DFT results

[DFT (PBEsol)] Ba2CoAgN [P4/mmm]: D(E) averaged from about 0.4 eV below to about 0.4 eV above E_F = 0.488 states/eV per atom
[DFT (PBEsol)] FrSnTe3(0 0 1) [P-1], 7.1-Å-thick slab: conduction band minimum below the vacuum level = 3.18 eV
[HSE06 hybrid DFT] MnNiS4, arsenic-for-sulfur substitution (AsS) (next to 1 Mn and 2 Ni) in a sheet, site fraction 1/24 (remark: doubtful): conduction band minimum below the vacuum level = 5.78 eV
[DFT (PBEsol)] calcium metavanadate [C2/m], tantalum-for-vanadium substitution (Ta_V), site fraction 1/6: calculated widest band gap in the vicinity of the Fermi level = 2.763 eV, calculated occupied-unoccupied gap = 2.763 eV
[DFT-LDA] MgSc3Ir2, (110) film, about 9 Å thick (on the ordered crystal's own axes), with Pt for the outermost Ir: calculated band gap E_g = 0.00 eV
[BEEF-vdW] ordered MoP1.5As0.5(0 1 0) [Cm], 9.4-Å-thick slab (remark: doubtful: it includes the strain energy of another functional's geometry): surface energy γ = 2.20 J/m^2
[r2SCAN meta-GGA] Lu3Sc3In2O [Fmm2]: mean nearest-neighbour distance of Lu = 2.347 Å
[TM] trinickel carbide [R-3c], fluorine-for-carbon substitution (FC), site fraction 1/8 (remark: doubtful: it includes the strain energy of another functional's geometry): energy of substitution = 0.60 eV
[DFT (PBEsol)] SrAuSbSe3(0 1 0) [P2_1/m], 8.0-Å-thick slab: calculated band gap E_g = 0.93 eV
[r2SCAN+rVV10] Mg14GaSn [P-6m2], neutral Mg vacancy (next to 1 Ga, 10 Mg and 1 Sn), 32-atom cell: D(E) averaged from about 0.4 eV below to about 0.4 eV above E_F = 0.395 states/eV per atom
[HSE06 hybrid DFT] KGaPH [P3m1], arsenic-for-phosphorus substitution (AsP), 16.7% As doping: calculated widest band gap in the vicinity of the Fermi level = 2.456 eV, calculated occupied-unoccupied gap = 2.456 eV
[TASK] orthorhombic dichromium boride(0 1 0), 5.5-Å-thick slab: E_vac − E_F = 3.43 eV; vs measured: Cr2B (Fddd): work function 2.46 eV (extrapolated to 0 K from linear high-temperature dependence)